{"formula": "low-density amorphous InGaZnO4 (5.24 g/cm³)", "case": "O atom (bonded to 3 In and 1 Ga; to 2 In and 1 Ga without the defect; 3.25 Å from the defect) at an O vacancy (charge +2; the missing O was bonded to 1 In, 1 Ga and 1 Zn; nearest metals In at 2.2 Å, Zn at 2.7 Å, Ga at 2.8 Å, Zn at 3.0 Å and Zn at 3.2 Å)", "xc": "r2SCAN meta-GGA", "remark": "such values missed their lab check; a learned potential made the glass", "quadrupole coupling C_Q of ¹⁷O [MHz]": 1.58, "field-gradient asymmetry η": 0.45}